DFT results

We ran DFT-PBEsol on Sc4AlInN6 [C2/m] (remark: doubtful: it includes the strain energy of another functional's geometry) and found that its enthalpy of mixing ΔH_mix from the P3̄m1 end members Sc₂InN₃ and Sc₂AlN₃ is 25.51 meV/atom.